Simulation summary

crystal  space group  case  theory  volume [Å³ per atom]
AgNi  #123  -  SevenNet-0 (machine-learned potential)  14.2
ordered Ge₀.₂₅Si₀.₇₅  #160  uniaxial strain ε = +1.2% along [0001]  PET-OMat-S (machine-learned potential)  21.3